We ran r²SCAN+rVV10 with HSE06 band edges on S on the Mo site in MoSeS (P-3m1) (defect formation energy minimized over growth conditions) (remark: further charges may be stable) and found that its formation energy for EF in the middle of the band gap is 3.70 eV.
We ran r²SCAN+rVV10 with HSE06 band edges on a Mg vacancy defect in MgCd4Te5 (I-4m2) (remark: further charges may be stable) and found that its (2+/0) charge transition level above the VBM is 0.19 eV, its (2+/0) charge transition level below the CBM is 1.67 eV, its (-/2-) charge transition level above the VBM is 0.74 eV and its (-/2-) charge transition level below the CBM is 1.12 eV.
We ran r2SCAN on a random solid solution of (VxNb1−x)2O5 (x = 0.25) (C2/c) and found that its enthalpy of mixing is 10.2 meV per atom, its enthalpic interaction parameter is 0.191 eV per shared site, its calculated density is 4.99 g/cm3 and its excess volume relative to Vegard's law is 0.5 %.
We ran r²SCAN with HSE06 band edges on Mg vacancy in Mg2ZnN2 (I4/mmm) and found that its number of unpaired electrons per defect of charge +4 is 0.00, its number of unpaired electrons per defect of charge +3 is 1, its number of unpaired electrons per defect of charge +2 is 0.00, its number of unpaired electrons per defect of charge +1 is 1, its number of unpaired electrons per defect of charge 0 is 0.00 and its number of unpaired electrons per defect of charge -2 is 0.00.
When a substitutional Sb impurity at the Sn site in AgCuZnSnTe4 (I-4) (defect formation energy minimized over growth conditions) is calculated with r²SCAN+rVV10 with HSE06 band edges, the defect formation energy of the +1 charge state for EF at the valence band edge is 0.54 eV, the defect formation energy of the 0 charge state for EF at the valence band edge is 0.68 eV and the defect formation energy of the -1 charge state for EF at the valence band edge is 1.24 eV.
When the (100) surface of Cs (Fm-3m) (ending in Cs over Cs) is calculated with r2SCAN, the direction-averaged surface stress (tensile positive) is 0.1 N/m.
We ran r2SCAN on a (11-1)-oriented YOF surface (P21/c) (outermost layer F, subsurface O, from the bulk band edges) and found that its conduction band minimum below the vacuum level is 0.95 eV.
When the (001) surface of Bi3AsSe3 (P21/m) (ending in BiSe over Se) is calculated with r²SCAN+rVV10, the E_surf is 0.25 J m-2.